Simulation summary

- Nb₃ZrC₄(0001) surface (No. 166), a half layer of Nb termination above C, Nb, C and Zr: r2SCAN tensile surface stress averaged over directions 0.2 N/m
- α-MnMoO4 (C2/m), (010) surface, ending in 2 O (out of 6 O) over Mn, half a plane of Mo, 4 O (out of 6 O) and Mn2Mo2O4: r2SCAN+U surface energy 0.36 J/m2